Simulation summary

| compound | space group | case | method | remark | substitution energy [eV] |
|---|---|---|---|---|---|
| Mg2CdHgSe4 | P3m1 | Al substituting for Cd, 1 in 4 | WC | doubtful: it includes the strain energy of another functional's geometry | 0.24 |